DFT results

According to DFT (r2SCAN), GaCuFe (space group P63/mmc, #194) has a largest atomic magnetic moment of 2.82 Bohr magnetons, a volume magnetization μ_0M of 0.00 T, a Fermi-level spin polarization magnitude of 0.00 % and a magnetic energy difference ΔE = E_other − E_FM (lowest-energy other order) of -66 meV per magnetic atom.
At the DFT (r2SCAN) level, YNi2C2 (space group Cm) (remark: the magnetic order is undecided) shows a largest atomic magnetic moment of 0.56 Bohr magnetons, a volume magnetization μ_0M of 0.05 T, a Fermi-level spin polarization magnitude of 22 % and a magnetic energy difference ΔE = E_other − E_FM (lowest-energy other order) of 0.0 meV per magnetic atom.
At the DFT (r2SCAN) level, Rh2Co3Fe3 (space group R-3m, #166) shows a net magnetization of 2.11 μB per atom.
According to r2SCAN+rVV10, FeMnSe2I (space group Pmmm, #47) has an atomic volume of 28.1 Å³/atom.